Computed values

AlSi$_2$C$_2$N (#186) / DFT (r2SCAN) / bulk modulus: 220 GPa
Li3MoO4 (I-42m) / r2SCAN+U / bulk modulus: 101 GPa
LiRhCdSn (R-3m) / r2SCAN+rVV10 / bulk modulus: 105 GPa
Cs6ICl5 (P4/mmm) / r2SCAN+rVV10 / bulk modulus: 20 GPa
Ti$_2$Ta$_2$Nb$_3$B$_4$C$_4$ (#71) / DFT (r2SCAN) / bulk modulus: 282 GPa
MoPt$_8$ (#139) / DFT (r2SCAN) / bulk modulus: 277 GPa
K2V(PO4)2 (P-3) / r2SCAN+U / bulk modulus: 52 GPa
Ir$_8$B$_8$I (#12) / DFT (r2SCAN) / bulk modulus: 52 GPa
CaNiP2O7 (P21/c) / r2SCAN+U / bulk modulus: 77 GPa
LaCuO$_2$ (#194) / DFT (r2SCAN) / bulk modulus: 108 GPa [measured: LaCuO2 (delafossite, rhombohedral, R-3m): bulk modulus = 154 GPa (powder, high-pressure XRD)]
Ba$_2$PdGeSi$_2$ (#4) / r2SCAN+rVV10 / bulk modulus: 59 GPa
Be$_{32}$NiTe$_{32}$ (#160) / DFT (r2SCAN) / bulk modulus: 59 GPa